Al2ZnGeN4 [Pm] / PET-MAD-S 1.6 (machine-learned potential) / energy of formation: -0.97 eV/atom
ScTaN2 [P63/mmc] / r²SCAN / energy of formation: -1.87 eV/atom
Au3FrS2 [P-3m1] / PET-MAD-S 1.6 (machine-learned potential) / energy of formation: -0.56 eV/atom
SbSe5 [P2/m] / r2SCAN+SOC / energy of formation: 0.01 eV/atom
Ca2PdSe [R-3m] / vdW-DF2 / energy of formation: -1.53 eV/atom
MoTeSe [Cm] / LDA / energy of formation: -0.43 eV/atom
GaSc2YN4 [Cmmm] / r²SCAN / energy of formation: -1.57 eV/atom
PtZr2Se3STe2 [Cm] / PET-OMat-S+D3(BJ) (machine-learned potential) / energy of formation: -0.87 eV/atom